DFT results

## atomic O on the Ir(111) surface, the most weakly bound atom of an adsorbed layer of 10.3 O atoms/nm² (6 per cell), with the others left on the surface, most stable site
rev-vdW-DF2 results
frozen-host frequency of the lowest-lying of the three vibrational modes of the oxygen atom: 392 cm^-1
median of the three oxygen vibration frequencies in the rigid-lattice approximation: 404 cm^-1
O vibrational frequency (highest of three modes, frozen lattice): 510 cm^-1

## subsurface interstitial O under the Si-terminated NiSi2(111) surface, 2.0 O atoms/nm², most stable site up to 2.58 Å deep
rev-vdW-DF2 results
frozen-host frequency of the lowest-lying of the three vibrational modes of the oxygen atom: 203 cm^-1
median of the three oxygen vibration frequencies in the rigid-lattice approximation: 624 cm^-1
O vibrational frequency (highest of three modes, frozen lattice): 713 cm^-1